First-principles data

[ωB97M-V//ωB97X-D3(BJ)] gas-phase dissociation nPrOH⁺ → C2H5 + CH2OH⁺, parent molecule: 1-propanol (remark: not checked against measurements): dissociation energy at 0 K = 1.34 eV
[PBE0-D3(BJ)//ωB97X-D3(BJ)] gaseous Ir(N2), name: (dinitrogen)iridium (remark: not checked against measurements; includes a large, rough spin-orbit shift; a ground state's spin is unsure): adiabatic electron affinity = 1.16 eV, anion vertical detachment energy = 1.16 eV
[DFT (r2SCAN)] amorphous InGaZnO4 (a-InGaZnO4), O atom (bonded to 1 Ga and 3 Zn; 2.45 Å from the defect) at interstitial H (charge -1; as H on metal; nearest metals Zn at 1.7 Å, Zn at 1.8 Å, In at 2.2 Å, Zn at 2.5 Å and In at 3.2 Å) (remark: such values missed their lab check; a learned potential made the glass; usually not the lowest form at this charge): quadrupole coupling C_Q of ¹⁷O = -1.76 MHz, field-gradient asymmetry η = 0.85
[DLPNO-CCSD(T)/CBS//B3LYP-D4 plus ωB97M-V/SMD solvation] aqueous SiH3-Cl + HF2⁻ reaction (Si-Cl bond broken), 3 additional explicit water molecules, 1 M etchant, associative mechanism (remark: this method missed its lab check; the change with temperature is unreliable; rough, as its top isn't a saddle): log10 of the Eyring rate per bond in s⁻¹ (80 °C, 1 mol/L of etchant) = 7.8
[r2SCAN+rVV10] Ta(NMe2)5 adsorbed on amorphous Si3N4 with 4.3 NH2 and 4.3 NH per nm², coverage 0.86 per nm², intact (remark: one small patch, and a learned potential made the glass; the surface is metastable, as it has a lower form): deformation energy of the surface = 0.03 eV, deformation energy of the adsorbate = 0.10 eV, interaction energy of the deformed adsorbate and surface = -1.15 eV, nonlocal dispersion term of the adsorption energy = -0.82 eV
[r2SCAN on r2SCAN+rVV10 geometries] clean (100) surface of silicon with p(2×2) ordering of buckled dimers, C atom (in C3H8N; bonded to 2 H, N and C) of the adsorbed product of the step Hf(NEtMe)4 → Hf(NEtMe)3* + NEtMe*, surface coverage 0.85 nm⁻² (remark: the product may have lower forms): Bader charge of C (ground state) = 0.38 e, Bader charge of C (with the core hole, counting its charge) = -0.75 e, adsorbate's gain of Bader electrons with the core hole (which overstates the charge transfer) = 0.14
[DFT (r2SCAN)] the Σ3 (552)/(112)[1-10] asymmetric tilt grain boundary in bcc Nb (remark: not checked against measurements): work of separation = 3.74 J/m²
[ωB97M-V/SMD//B3LYP-D4] cleavage of the Si–O bond by aqueous HF2⁻ in the SiF3-OSiH3 cluster model of SiO2, 3 additional explicit water molecules, 1 M etchant, associative mechanism (remark: this method missed its lab check; in ωB97M-V/SMD it lies below a neighboring minimum, so is no barrier from that side): Gibbs energy of the first transition state relative to the separated reactants (Si-F forms and H transfer, 25 °C) = 16.4 kJ/mol, Gibbs energy of the third transition state relative to the separated reactants (H transfer, 25 °C) = -41.9 kJ/mol
[rev-vdW-DF2] Ta(N(CH3)2)5(NH2) adsorbed on N-terminated ε-TaN(10-11) (remark: some starts fell apart, so it may be short-lived): C-H bond length within the adsorbate = 1.15 Å
[optB88-vdW//rev-vdW-DF2] CH3O* → HCHO* + H* on the Al-terminated θ-CuAl2(001) surface (remark: the same calculation in rev-vdW-DF2 missed its lab check): activation barrier from the adsorbed reactant = 1.63 eV
[hybrid DFT (HSE06)] single Cl-for-O substitution in amorphous-phase Ga2O3, site: O, original coordination: 3 Ga (1.86, 1.86, 1.91 Å), Fermi level: CBM, reference states: ½Cl2 and ½O2 (remark: a learned potential made the glass; not checked against measurements; one site in one model): formation energy (charge +1) = 3.79 eV
[hybrid DFT (HSE06)] t-zirconia, potassium substituting for zirconium, μi = μi(pure element) for every species (remark: a hybrid suits this metal reservoir poorly; not checked against measurements): formation energy with Fermi level in mid gap = 8.27 eV, most stable charge with Fermi level in mid gap = -3 e, formation energy with Fermi level at valence band top (charge -1) = 13.17 eV, formation energy with Fermi level at valence band top (charge -3) = 16.88 eV